With r2SCAN-D4//ωB97X-D3(BJ), we obtain for the gas-phase dissociation InMe2Ph → InMe2 + Ph (remark: not checked against measurements) a bond dissociation energy at 0 K of 2.87 eV.
Calculations on the reaction Rh(cyclo[CH2CHCHCHCHCH])(EtCp)* → Rh(EtCp)* + cyclo[CH2CHCHCHCHCH]* on Rh(211) with harmonic transition-state theory on r2SCAN+rVV10//rev-vdW-DF2 (remark: the same calculation in rev-vdW-DF2 missed its lab check on barriers; a bond is so stretched that an adsorbate may be little more than its pieces; the slab's lower magnetic state isn't used) yield a log₁₀ of the forward rate constant kf (s⁻¹) at 200 °C of 9.3, a log₁₀ of the forward rate constant kf (s⁻¹) at 300 °C of 9.9 and a log₁₀ of the forward rate constant kf (s⁻¹) at 400 °C of 10.4.
With hybrid DFT (HSE06), we obtain for the point defect Co_{W} in tungstenite (tungsten disulfide) [P63/mmc] (remark: less sure for a partly filled d or f shell; this method missed its lab check) an acceptor level (0/−1) above Ev of 0.50 eV, an acceptor level (0/−1) below Ec of 1.09 eV, a double acceptor level (−1/−2) above Ev of 1.03 eV and a double acceptor level (−1/−2) below Ec of 0.56 eV.
With DFT (r2SCAN), we obtain for polar orthorhombic (Pca21) HfO2 with Zn on 9.38% of the cation sites and compensating vacancies on 4.69% of the O sites (zero stress, single Hf29Zn3O61 SQS, single domain, axis 1 ∥ long axis, axis 3 ∥ P (fluorite reference)) (remark: not checked against measurements) an elastic stiffness C11 of 335 GPa, an elastic stiffness C22 of 370 GPa, an elastic stiffness C33 of 373 GPa, an elastic stiffness C23 of 126 GPa, an elastic stiffness C13 of 108 GPa and an elastic stiffness C12 of 133 GPa.
With DFT (r2SCAN), we obtain for an O atom (bonded to 4 In; 2.40 Å from the defect) at an O vacancy holding two H (charge 0; as two H on metals; the missing O was bonded to 4 In; nearest metals In at 2.0 Å, In at 2.2 Å, In at 2.3 Å, In at 2.6 Å and In at 3.7 Å) in glassy In2O3 (remark: such values missed their lab check; a learned potential made the glass) a C_Q(¹⁷O) of -2.57 MHz and a ηQ of 0.63.
Calculations on an In atom (neighbours O at 2.02, 2.05, 2.14, 2.25, 2.43 and 2.46 Å; nearest metal Ga at 3.09 Å; 3.33 Å from the defect) at interstitial H (charge 0; as H on metal; nearest metals Zn at 1.7 Å, Zn at 1.9 Å, Zn at 2.7 Å, In at 3.0 Å and Zn at 3.1 Å) in amorphous InGaZnO_x (In/Ga/Zn molar ratio 3/1/2) with DFT (r2SCAN) (remark: a learned potential made the glass; the structure isn't a minimum in HSE06; this method's Ga and In couplings were 30 to 70% too small in two measured radicals; the isotropic part lacks core polarization; this form is never the stable one in HSE06) yield a ¹¹⁵In Fermi contact hyperfine coupling of -18.3 MHz, a ¹¹⁵In hyperfine interaction along the principal axis of weakest coupling of -17.6 MHz, an A_mid(¹¹⁵In) (hyperfine principal value of intermediate magnitude) of -18.6 MHz and a ¹¹⁵In A-tensor principal value (largest by absolute value) of -18.7 MHz.
Calculations on the reaction [TaF4(OH)2]⁻(aq) ⇌ [TaOF4(OH)]²⁻(aq) + H⁺(aq) with r2SCAN-D4/SMD//B3LYP-D4 with 12 explicit outer waters (remark: the same calculation in ωB97M-V/SMD missed its lab check; the method's mean absolute error on like measurements is 2.6 log units) yield an acid dissociation constant (pKa) at 25 °C of 3.9.
Calculations on the gas-phase dissociative electron attachment e⁻ + MoCp(allyl) → Mo(allyl)⁻ + Cp with ωB97M-V//ωB97X-D3(BJ) (remark: not checked against measurements; a ground state's spin is unsure) yield a thermochemical threshold at 0 K of 3.80 eV.
With hybrid DFT (HSE06), we obtain for a Ti vacancy in a stack of monoclinic HfO2(010) between TiN(001) electrodes with 3.7 more O per nm² (outermost electrode layer at interface 1, site coordinated by 5 N + 1 O, 9.4×10¹³ cm⁻²) (remark: one site in one model; only its sign was checked against measurements) an electron barrier shift (positive for an increase in effective work function) of -0.02 eV.
Calculations on a Ga atom (bonded to 5 O; 3.63 Å from the defect) at an O vacancy (charge 0; the missing O was bonded to 1 Ga and 3 Zn; nearest metals Zn at 1.5 Å, Zn at 1.6 Å, Zn at 1.6 Å, Ga at 2.7 Å and In at 3.5 Å) in amorphous InGaZnO_x (In/Ga/Zn molar ratio 1/2/1) with DFT (r2SCAN) (remark: not checked against measurements; a learned potential made the glass; with the core hole its sign may differ) yield an initial-state gallium 1s core-electron binding energy minus its mean value in the film without defects of -0.40 eV and an initial-state contribution to the Ga 1s binding energy shift, referenced to the same atom with no defect present of -0.11 eV.
With r2SCAN-D4//ωB97X-D3(BJ), we obtain for the gas-phase dissociative ionization e⁻ + Rh(MeCp) → Rh + MeCp⁺ + 2 e⁻ (remark: not checked against measurements; a ground state's spin is unsure; an atom's spin-orbit lowering may be too small) a thermochemical threshold at 0 K of 10.86 eV.
With HSE06 ΔSCF on r2SCAN+rVV10 geometries, we obtain for an O atom (in AlClHO; bonded to H and Al; accepting an H bond from O) of the adsorbed product of the step O-AlCl2* + H2O → O-AlCl(OH)* + HCl (earlier: AlCl3 monomer binds at O-H and loses Cl as HCl) on hydroxyl-terminated α-Al2O3(0001) at a bridging OH coverage of 15.3 nm⁻² (adsorbed at a surface density of 0.73 × 10¹⁴ per cm²) (remark: its lab check passed, but had no case like this; the product may have lower forms) an O 1s binding energy (referenced to the vacuum level of the adsorbate-free surface, calibrated to one measured line) of 535.17 eV and an O 1s CLS relative to the substrate component of 1.01 eV.